Q: What does ωB97M-V//ωB97X-D3(BJ) give for gaseous Ti(OtBu)3 (name: tris(tert-butoxo)titanium)?
A: The Ti 3d component of the MO hosting the attached electron after geometry relaxation of the anion is 68 %, the Ti 4s component of the MO hosting the attached electron after geometry relaxation of the anion is 27 % and the RMS orbital radius of the additional electron in the relaxed negative ion is 1.8 angstrom.

Q: What does ωB97M(2)//PBE0-D3(BJ) give for the gas-phase reaction MoCl3 → MoCl2 + Cl?
A: The reaction enthalpy for bond cleavage at 298 K is 386.7 kJ mol⁻¹.

Task: estimate the r²SCAN (VASP) result for Si on P's site at the intrinsic stacking fault on (111) in AlP (aluminum phosphide) (space group F4̄3m) (charge -1, relative to its site in the bulk on the polar fault's lower-energy side) (remark: not checked against measurements; uncertain by about 0.005 eV from the potential step across the fault).
Answer: relative defect energy ΔE at a hexagonal (h) site 0.4 Å from the fault mid-plane towards the anion-polar face 0.013 eV, site energy at 2.8 Å from the fault center toward the cation face (hexagonal stacking) 0.051 eV, E_site (cubic stacking, 3.6 Å from the fault midplane toward the anion face) -0.009 eV, site energy at 5.9 Å from the fault center toward the cation face (cubic stacking) 0.065 eV and E_site (cubic stacking, 9.9 Å from the fault midplane toward the anion face) 0.000 eV

Task: estimate the HSE06 ΔSCF on r²SCAN+rVV10 geometries result for a C atom (bonded to 3 H and C; one of 2 alike) of intact adsorbed AlMe2(OiPr) on hydroxylated α-quartz SiO₂(0001) (9.7 geminal OH/nm²) (coverage 0.70 per nm²) (remark: its lab check passed, but had no case like this).
Answer: C 1s BE (vs. E_vac of the adsorbate-free surface, one-point calibration to experiment) 289.84 eV

Q: What does r²SCAN-D4/SMD//B3LYP-D4 give for the aqueous cleavage of the Si-O bond of Si(OSiH3)(CH3)2-OSiH3 (a cluster model of a low-k organosilicate) by H3PO4 (3 further explicit waters, etchant at 1 mol/L, direct path with no adduct) (remark: this method missed its lab check)?
A: The free energy of activation ΔG_act (25 °C, max. rise from reactants or any prior minimum) is 91.7 kJ mol⁻¹ and the log₁₀(k_TST/s⁻¹) per bond (25 °C, [etchant] = 1 M) is -3.3.

Task: estimate the transition-state theory on HSE06-D3(BJ)//r²SCAN+rVV10 result for dicarbonyl(methylcyclopentadienyl)(nitrosyl)molybdenum adsorbed on a full inhibitor layer of aniline (bound by aniline + OH* → C6H6N* + H2O; 4.5 per nm²) on amorphous Al₂O₃ with 7.2×10¹⁴ OH/cm² (1.11 nm² cell, gas at 10 Pa) (remark: not checked against measurements; one patch of a glass that a learned potential made; the slab has a lower form; with estimated vibrations).
Answer: log10(θ) at adsorption-desorption equilibrium for the intact molecule, 250 °C, reactions ignored -8.7

Q: What does optB88-vdW//rev-vdW-DF2 give for adsorbed SiCl₂N(C(CH₃)(NCH(CH₃)₂))(CH(CH₃)₂) on the silicon-terminated (111) surface of NiSi₂ (remark: the same calculation in rev-vdW-DF2 missed its lab check)?
A: The ΔE_f (references: CH₄(g), NH₃(g), SiH₄(g), HCl(g), H₂(g)) is 3.19 eV.

Task: estimate the r²SCAN+rVV10 result for the reaction Si-O + H2 → Si-H + H-O of one molecule with one Si-O bond in organosilicate glass (SiCOH) with two methyl groups to three Si (modelled as Si27C18O45H54) (at one 1.64 Å bond picked as typical, with the attacked Si bonded to 3 O and 1 C, and the leaving O to 2 Si at an angle of 134° to the bond, with the molecule beside it, before it reacts) (remark: the glass is a bond-switching model).
Answer: Si(attacked)–O(leaving) distance 1.64 angstrom, r(Si_attacked–H_mol) for the molecule's attacking atom 4.00 angstrom, H···H distance (attacking atom of the molecule to transferred atom) 0.75 angstrom and internuclear distance r from the migrating H to the leaving-group O 3.83 angstrom

Task: estimate the RPBE on rescaled PBEsol geometries result for a kink in the step along [011] on the (100) surface of Cu (copper) (space group Fm3̄m) (unreconstructed, from the vicinal (11 -2 1) surface with kinks 7.6 Å apart and terraces 9.3 Å wide) (remark: the same calculation in r2SCAN+rVV10 missed its lab check; not converged with the slab's thickness or the k-mesh).
Answer: kink energy 102 meV, average thermal kink spacing estimated at 25 °C for non-interacting kinks 6.8 nm, average thermal kink spacing estimated at 200 °C for non-interacting kinks 1.8 nm and average thermal kink spacing estimated at 400 °C for non-interacting kinks 0.98 nm

Q: What does HSE06 ΔSCF on r²SCAN+rVV10 geometries give for a C atom (bonded to H and 3 F) of gaseous trifluoromethane (CHF3) (isolated molecule)?
A: The C 1s ionization potential (IP, relative to vacuum, aligned to one experimental line) is 299.25 eV and the C 1s chemical shift referenced to the carbon atom bonded to 4 H in the free CH₄ molecule is 8.41 eV.

Task: estimate the ωB97M-V//ωB97X-D3(BJ) result for the dissociation of WS₃ into WS₂ and S in the gas phase (remark: not checked against measurements; a ground state's spin is unsure).
Answer: BDE at 0 K 4.60 eV

Q: What does scalar-relativistic CCSD(T) give for a single gas-phase pair of neutral Mg and Au atoms (lowest electronic state found, relative to the separate atoms) (remark: not checked against measurements)?
A: The two-body interaction energy at 0.6 Å separation is 784.4 eV, the two-body interaction energy at 0.7 Å separation is 464.6 eV, the two-body interaction energy at 0.8 Å separation is 288.0 eV, the two-body interaction energy at 0.9 Å separation is 183.7 eV, the two-body interaction energy at 1 Å separation is 119.3 eV and the two-body interaction energy at 1.1 Å separation is 77.17 eV.